First-principles data

According to r2SCAN meta-GGA, BaCaPd4Si4 (P4/mmm) has a volume of 19.4 Å³/atom.
According to r2SCAN meta-GGA, AgHgVO4 (Pnma) (remark: with spin-orbit coupling) has an energy above competing phases of 22 meV/atom.